Computed values

Crystal; Symmetry; Theory; Result; measured
TmGaS3; Ama2; HSE06+D3; "mass per unit volume 4.71 g cm⁻³; signed distance to the hull of all other phases (positive above) 68 meV atom⁻¹"; -
NaMgSb; P4/nmm; r2SCAN; "mass per unit volume 3.41 g cm⁻³; signed distance to the hull of all other phases (positive above) -118 meV atom⁻¹; cohesive energy (E_coh) 2.44 eV per atom"; -
Sr3Co2O7; Ccce; r2SCAN; "mass per unit volume 5.68 g cm⁻³; signed distance to the hull of all other phases (positive above) 44 meV atom⁻¹; cohesive energy (E_coh) 5.05 eV per atom; density of states at the Fermi level 0.23 per eV per atom"; -
Zr4BN3; Pm-3m; r2SCAN+rVV10; "mass per unit volume 6.91 g cm⁻³; signed distance to the hull of all other phases (positive above) 22 meV atom⁻¹; cohesive energy (E_coh) 7.30 eV per atom; density of states at the Fermi level 0.30 per eV per atom"; -
W8LuBa7O32; I-4; B3LYP; "mass per unit volume 6.48 g cm⁻³; signed distance to the hull of all other phases (positive above) 64 meV atom⁻¹"; -
PtLu2Si2; C2/m; r2SCAN; "mass per unit volume 10.67 g cm⁻³; signed distance to the hull of all other phases (positive above) 19 meV atom⁻¹; cohesive energy (E_coh) 5.82 eV per atom; density of states at the Fermi level 0.44 per eV per atom"; -
alpha-manganese sulfide; -; r2SCAN+rVV10; "mass per unit volume 4.24 g cm⁻³; signed distance to the hull of all other phases (positive above) 13 meV atom⁻¹; cohesive energy (E_coh) 4.36 eV per atom"; density 4 g/cm³ (green form), cohesive energy 185 kcal/mol (six-coordinate structure)
Ir2Ac4Cl; R-3m; r2SCAN+D4; "mass per unit volume 9.26 g cm⁻³; signed distance to the hull of all other phases (positive above) 13 meV atom⁻¹; density of states at the Fermi level 0.55 per eV per atom"; -
Ga2Rh5As; Pbam; r2SCAN; "mass per unit volume 10.85 g cm⁻³; signed distance to the hull of all other phases (positive above) 12 meV atom⁻¹; cohesive energy (E_coh) 5.02 eV per atom; density of states at the Fermi level 0.67 per eV per atom"; -
Cu8Ga; I4/mmm; r2SCAN+rVV10; "mass per unit volume 9.19 g cm⁻³; signed distance to the hull of all other phases (positive above) 5 meV atom⁻¹; cohesive energy (E_coh) 4.06 eV per atom; density of states at the Fermi level 0.30 per eV per atom"; -
CeZnSbO; P4/nmm; r2SCAN; "mass per unit volume 6.80 g cm⁻³; signed distance to the hull of all other phases (positive above) -35 meV atom⁻¹; cohesive energy (E_coh) 4.59 eV per atom; density of states at the Fermi level 0.03 per eV per atom"; -
NiTb2As2; P63/mmc; r2SCAN; "mass per unit volume 8.44 g cm⁻³; signed distance to the hull of all other phases (positive above) 28 meV atom⁻¹; density of states at the Fermi level 0.23 per eV per atom"; -
Ga5CuS8; F-43m; r2SCAN; "mass per unit volume 4.32 g cm⁻³; signed distance to the hull of all other phases (positive above) 100 meV atom⁻¹; cohesive energy (E_coh) 3.67 eV per atom"; -
PdV20Si4C7; Cmm2; r2SCAN; "mass per unit volume 6.19 g cm⁻³; signed distance to the hull of all other phases (positive above) 119 meV atom⁻¹; cohesive energy (E_coh) 5.78 eV per atom; density of states at the Fermi level 0.45 per eV per atom"; -
Y3SiN2; P63/mmc; PBEsol; "mass per unit volume 5.24 g cm⁻³; signed distance to the hull of all other phases (positive above) 132 meV atom⁻¹; density of states at the Fermi level 0.18 per eV per atom"; -
ordered GaAs0.25P0.75; P-43m; r2SCAN; "mass per unit volume 4.45 g cm⁻³; signed distance to the hull of all other phases (positive above) 6 meV atom⁻¹; cohesive energy (E_coh) 3.55 eV per atom"; -
TcSn8Al15O32; P1; r2SCAN; "mass per unit volume 4.10 g cm⁻³; cohesive energy (E_coh) 5.72 eV per atom"; -
La4NiIr3; Pmm2; r2SCAN; "mass per unit volume 10.38 g cm⁻³; signed distance to the hull of all other phases (positive above) 28 meV atom⁻¹; cohesive energy (E_coh) 5.88 eV per atom; density of states at the Fermi level 0.44 per eV per atom"; -
SrAs2P; C2/m; r2SCAN+rVV10; "mass per unit volume 4.64 g cm⁻³; signed distance to the hull of all other phases (positive above) 11 meV atom⁻¹; cohesive energy (E_coh) 3.66 eV per atom; density of states at the Fermi level 0.02 per eV per atom"; -
Ag3BiTe4; P2/m; r2SCAN+rVV10; "mass per unit volume 7.53 g cm⁻³; signed distance to the hull of all other phases (positive above) 73 meV atom⁻¹; cohesive energy (E_coh) 2.82 eV per atom; density of states at the Fermi level 0.04 per eV per atom"; -
VSnO4; I41md; r2SCAN+U; "mass per unit volume 5.90 g cm⁻³; signed distance to the hull of all other phases (positive above) 40 meV atom⁻¹"; -
Fe2YBaO5; Pmma; r2SCAN+U; "mass per unit volume 5.91 g cm⁻³; signed distance to the hull of all other phases (positive above) 19 meV atom⁻¹"; -
PbCuAs; P4/nmm; r2SCAN; "mass per unit volume 8.97 g cm⁻³; signed distance to the hull of all other phases (positive above) 90 meV atom⁻¹; cohesive energy (E_coh) 3.17 eV per atom; density of states at the Fermi level 0.25 per eV per atom"; -
DySiO; R-3m; vdW-DF3-opt2; "mass per unit volume 6.71 g cm⁻³; signed distance to the hull of all other phases (positive above) 2 meV atom⁻¹"; -
FeZr2; I4/mcm; r2SCAN; "mass per unit volume 6.94 g cm⁻³; cohesive energy (E_coh) 5.34 eV per atom; density of states at the Fermi level 1.247 per eV per atom"; -
marcasite-type ruthenium dinitride; -; r2SCAN; "mass per unit volume 7.96 g cm⁻³; signed distance to the hull of all other phases (positive above) 270 meV atom⁻¹; cohesive energy (E_coh) 5.03 eV per atom; density of states at the Fermi level 0.34 per eV per atom"; -
CaTi3O7; Pnma; r2SCAN; "mass per unit volume 3.37 g cm⁻³; signed distance to the hull of all other phases (positive above) 92 meV atom⁻¹; cohesive energy (E_coh) 6.57 eV per atom"; -
Bi4K5; C2/m; r2SCAN+rVV10; "mass per unit volume 4.60 g cm⁻³; signed distance to the hull of all other phases (positive above) 1 meV atom⁻¹; cohesive energy (E_coh) 2.13 eV per atom; density of states at the Fermi level 0.22 per eV per atom"; -
NiP (nickel monophosphide); Pbca; r2SCAN; "mass per unit volume 5.96 g cm⁻³; signed distance to the hull of all other phases (positive above) 16 meV atom⁻¹; cohesive energy (E_coh) 4.48 eV per atom; density of states at the Fermi level 0.29 per eV per atom"; -
HgHf3N; Cmcm; r2SCAN; "mass per unit volume 14.32 g cm⁻³; signed distance to the hull of all other phases (positive above) -39 meV atom⁻¹; cohesive energy (E_coh) 5.80 eV per atom; density of states at the Fermi level 0.50 per eV per atom"; -
Pd13Te2; P-1; r2SCAN; "mass per unit volume 11.44 g cm⁻³; signed distance to the hull of all other phases (positive above) 19 meV atom⁻¹; cohesive energy (E_coh) 4.00 eV per atom; density of states at the Fermi level 0.66 per eV per atom"; -
InCd2AgS4; Pmn21; r2SCAN; "mass per unit volume 4.78 g cm⁻³; signed distance to the hull of all other phases (positive above) 1 meV atom⁻¹; cohesive energy (E_coh) 3.09 eV per atom"; -